Simulation summary

Task: estimate the r2SCAN+rVV10 result for Cu₃Ag₃Al₂ (P2₁/m, #11) (SL with (m, n) = (2, 2)).
Answer: formation energy per atom -0.05 eV/atom

Task: estimate the DFT (PBEsol) result for Pb₄SSeTe₂ (R-3m, #166).
Answer: formation energy per atom -0.45 eV/atom

Task: estimate the SevenNet-l3i5 (machine-learned potential) result for MoRh₂Al₃ (P4/mmm, #123) (remark: doubtful: it relaxed to a cell whose proportions differ from the given one's by over 8%).
Answer: formation energy per atom -0.77 eV/atom

Task: estimate the TM result for Cu₃Ni₃C₂ (R-3, #148) (SL with (m, n) = (2, 2)) (remark: doubtful: it includes the strain energy of another functional's geometry).
Answer: formation energy per atom 0.31 eV/atom

Task: estimate the rev-vdW-DF2 result for HfMoTa2O8 (P2/m) (2 + 2 superlattice).
Answer: formation energy per atom -2.64 eV/atom

Q: What does DFT (r2SCAN) give for MoPdCo2Ge2 (P4mm)?
A: The formation energy per atom is -0.07 eV/atom.

Task: estimate the DFT-LDA result for MgPd3Cu2 (P-3m1) (remark: doubtful: it includes the strain energy of another functional's geometry).
Answer: formation energy per atom -0.35 eV/atom

Task: estimate the DFT (r2SCAN) result for RbGaS2 (Ama2).
Answer: formation energy per atom -1.19 eV/atom

Task: estimate the MACE-MPA-0 (machine-learned potential) result for FePtNi (P-6m2, #187).
Answer: formation energy per atom -0.11 eV/atom

Task: estimate the DFT (PBEsol) result for Mn2Mo2Fe (P4/n) (2 + 2 superlattice).
Answer: formation energy per atom 0.14 eV/atom

Task: estimate the hybrid DFT (HSE06) result for BaSrFeRuO₆ (F-43m, #216) (SL with (m, n) = (1, 1)) (remark: not the ground state).
Answer: formation energy per atom -2.05 eV/atom

Task: estimate the DFT-LDA result for ordered Ta₀.₅Nb₀.₅As₂ (P2/c, #13) (SL with (m, n) = (2, 2)) (remark: doubtful: it includes the strain energy of another functional's geometry).
Answer: formation energy per atom -0.55 eV/atom

Q: What does DFT (r2SCAN) give for WCr5 (Cmmm) (remark: doubtful: a missing or small moment may come from starting with too little spin, or none)?
A: The formation energy per atom is 0.29 eV/atom.

Task: estimate the WC result for Nb₂Co₄AlGa (P4/mmm, #123) (SL with (m, n) = (1, 1)).
Answer: formation energy per atom -0.41 eV/atom

Task: estimate the PET-OMAD-S (machine-learned potential) result for Ca₂AgN (Cmcm, #63).
Answer: formation energy per atom -0.67 eV/atom

Task: estimate the LAK result for Cs₂CeI₅Br (Cm, #8) (remark: doubtful: it includes the strain energy of another functional's geometry).
Answer: formation energy per atom -1.84 eV/atom

Task: estimate the TM result for CoRuNiAl (P4/nmm) (1 + 1 superlattice) (remark: doubtful: it includes the strain energy of another functional's geometry).
Answer: formation energy per atom -0.19 eV/atom

Q: What does PET-OMAD-S (machine-learned potential) give for BaCaCuZn4Ge3 (P-4m2) (2 + 2 superlattice)?
A: The formation energy per atom is -0.33 eV/atom.

Task: estimate the MACE-MPA-0 (machine-learned potential) result for Zr₄MnFe₃ (P4/mmm, #123).
Answer: formation energy per atom -0.16 eV/atom

Q: What does mBEEF give for Ag₂InGaO₄ (P2/m, #10) (SL with (m, n) = (1, 1)) (remark: doubtful: it includes the strain energy of another functional's geometry)?
A: The formation energy per atom is -1.31 eV/atom.

Task: estimate the TM result for D019 MoIr₃ (remark: doubtful: it includes the strain energy of another functional's geometry).
Answer: formation energy per atom -0.33 eV/atom

Task: estimate the DFT (PBEsol) result for CuInSeS (I2₁2₁2₁, #24) (SL with (m, n) = (1, 1)).
Answer: formation energy per atom -0.46 eV/atom

Q: What does DFT (r2SCAN) give for Zn₂Cd₂SeTe₃ (R3m, #160) (SL with (m, n) = (2, 2)) (remark: doubtful: it includes the strain energy of another functional's geometry)?
A: The formation energy per atom is -0.60 eV/atom.

Q: What does DFT (r2SCAN) give for ordered Ta₀.₅Nb₀.₅Cr₂ (F-43m, #216)?
A: The formation energy per atom is 0.11 eV/atom.